Computed values

At the r2SCAN with HSE06 band edges level, Mo₃Si in contact with InAlP₂(001) (remark: this method failed a lab check: a barrier's change between two contacts on one III–V crystal; this method failed a lab check: a barrier's change between two nitrides or other such compounds on Si or Ge) shows an electron barrier of 0.971 eV and a hole barrier of 1.26 eV.
At the r2SCAN+rVV10 with HSE06 band edges level, a P6/mmm BaAg₅(0001)/P6₃mc CdS(112̄0) Schottky contact (remark: this method failed a lab check: a barrier's change between two metals on one substrate) shows an electron barrier of 0.355 eV and a hole barrier of 1.84 eV.